At the AM05 level, the YRh2Sn (10-10) surface [P63/mmc, no. 194] (7.7 Å slab) shows a theoretical band gap of 0.0 eV.